Relaxed structures from a DFT study of the aqueous equilibrium [TeO(H3SiO4)(OH)4]⁻ + H4SiO4 ⇌ [TeO(H3SiO4)2(OH)3]⁻ + H2O; ligand, in any protonation state: silicate

They can include metastable forms and fragments. Learned potentials proposed many of the starting structures.

A dissolved species (9 H, 12 O, 2 Si and 1 Te atoms, charge -1, singlet), relaxed in B3LYP-D4 in a continuum of water:
24
pbc="F F F"
Te -0.399 -1.485 0.22
O -1.38 -0.332 -1.063
Si -1.726 1.272 -1.022
O -0.598 2.183 -1.778
O -3.116 1.442 -1.867
O -1.882 1.722 0.543
O 1.264 -0.454 -0.189
Si 2.026 0.752 0.601
O 3.634 0.5 0.756
O 1.751 2.085 -0.335
O 1.453 0.898 2.118
O 0.787 -2.741 1.21
O -2.007 -2.605 0.511
O -0.828 -0.423 1.708
O -0.002 -2.505 -1.43
H 0.274 2.247 -1.325
H -3.298 2.285 -2.308
H -1.576 0.999 1.161
H 4.203 0.601 -0.022
H 2.135 2.934 -0.068
H 0.56 0.456 2.194
H 0.236 -3.314 1.773
H -2.079 -3.259 -0.207
H 0.567 -3.257 -1.183

A dissolved species (9 H, 12 O, 2 Si and 1 Te atoms, charge -1, singlet), relaxed in B3LYP-D4 in a continuum of water:
24
pbc="F F F"
Te 0.644 -0.223 1.579
O 0.962 -0.432 -0.4
Si 0.752 -1.698 -1.404
O -0.441 -1.19 -2.429
O 2.093 -2.071 -2.264
O 0.36 -3.035 -0.565
O -1.178 0.482 1.126
Si -1.776 1.39 -0.082
O -0.59 2.494 -0.407
O -2.224 0.583 -1.419
O -3.116 2.099 0.533
O 0.291 0.213 3.479
O 1.365 1.609 1.35
O 0.023 -1.962 1.81
O 2.515 -0.763 1.962
H -0.734 -1.762 -3.154
H 2.365 -1.486 -2.987
H 0.171 -2.8 0.396
H -0.544 2.926 -1.273
H -1.589 -0.042 -1.849
H -3.782 2.453 -0.075
H 0.49 1.153 3.634
H 0.832 2.08 0.666
H 3.112 -0.017 1.774

A dissolved species (9 H, 12 O, 2 Si and 1 Te atoms, charge -1, singlet), relaxed in B3LYP-D4 in a continuum of water:
24
pbc="F F F"
Te 0.327 -1.626 -0.569
O -0.905 -0.262 -1.374
Si -0.893 1.355 -1.509
O 0.7 1.758 -1.677
O -1.584 2.171 -0.281
O -1.761 1.681 -2.856
O 0.715 -0.296 0.891
Si -0.074 0.068 2.268
O -0.589 1.64 2.234
O 1.006 -0.128 3.482
O -1.416 -0.841 2.402
O 0.043 -2.769 -2.163
O 1.679 -2.868 0.181
O -1.054 -2.462 0.355
O 1.835 -0.772 -1.533
H 0.037 2.333 2.496
H 1.007 2.654 -1.472
H -2.057 2.59 -3.019
H -1.436 -1.55 1.686
H -1.23 2.07 0.633
H 0.761 0.129 4.384
H 2.568 -2.576 -0.088
H 0.662 -2.494 -2.862
H 1.659 0.195 -1.61

A dissolved species (9 H, 12 O, 2 Si and 1 Te atoms, charge -1, singlet), relaxed in B3LYP-D4 in a continuum of water:
24
pbc="F F F"
Te 0.149 -1.565 -0.424
O -1.133 -0.023 -0.562
Si -1.096 1.426 -1.283
O -0.369 2.441 -0.201
O -2.648 1.857 -1.555
O -0.297 1.426 -2.712
O 1.013 -0.602 1.101
Si 0.313 -0.022 2.473
O 0.067 1.587 2.351
O 1.289 -0.254 3.769
O -1.052 -0.872 2.759
O -0.572 -2.284 -2.121
O 1.525 -2.988 -0.291
O -1.053 -2.507 0.631
O 1.409 -0.515 -1.581
H -0.118 1.954 1.454
H -0.22 3.372 -0.424
H 0.51 0.875 -2.681
H -1.22 -1.562 2.056
H -2.847 2.714 -1.96
H 2.006 0.38 3.919
H 2.293 -2.75 -0.84
H -0.023 -1.993 -2.87
H 2.075 -0.094 -1.008

A dissolved species with 12 outer waters (33 H, 24 O, 2 Si and 1 Te atoms, charge -1, singlet), relaxed in B3LYP-D4 in a continuum of water:
60
pbc="F F F"
Te -0.405 -1.995 0.708
O -1.332 -0.963 -0.732
Si -1.747 0.611 -0.818
O -0.576 1.541 -1.5
O -3.054 0.692 -1.786
O -2.049 1.162 0.701
O 1.184 -0.833 0.404
Si 1.818 0.451 1.175
O 3.404 0.188 1.467
O 1.604 1.728 0.16
O 1.054 0.673 2.608
O 0.641 -3.052 2.028
O -1.938 -3.233 0.803
O -1.051 -0.854 2.067
O 0.313 -3.093 -0.759
H 0.236 1.669 -0.951
H -3.478 1.593 -1.918
H -1.782 0.479 1.388
H 3.93 -0.014 0.65
H 1.644 2.672 0.515
H 0.205 0.133 2.613
H 0.354 -4 2
H -2.239 -3.455 -0.128
H 1.308 -3.006 -0.792
O -0.646 -5.498 1.855
H -1.293 -4.894 1.429
H -0.325 -6.065 1.137
O 3.382 -2.81 1.974
H 2.403 -2.9 2.057
H 3.53 -1.847 1.967
O -3.997 -1.716 -2.778
H -3.691 -0.833 -2.465
H -3.951 -1.668 -3.745
O 1.545 4.162 1.12
H 1.084 3.961 1.976
H 2.415 4.509 1.371
O 3.056 -3.022 -0.819
H 3.236 -3.077 0.148
H 3.448 -2.154 -1.054
O -3.976 3.177 -1.92
H -3.125 3.595 -2.19
H -4.021 3.316 -0.944
O 4.383 -0.498 -0.987
H 5.328 -0.534 -1.198
H 4.004 0.221 -1.554
O 3.025 1.499 -2.256
H 2.503 1.704 -1.449
H 3.536 2.303 -2.436
O 0.211 3.226 3.294
H 0.506 2.297 3.145
H 0.547 3.462 4.172
O -2.499 -3.793 -1.766
H -1.571 -3.637 -2.008
H -2.997 -3.03 -2.153
O -1.397 3.961 -2.612
H -1.016 3.14 -2.223
H -1.044 4.681 -2.067
O -3.909 3.199 0.868
H -3.495 3.977 1.272
H -3.233 2.486 0.935
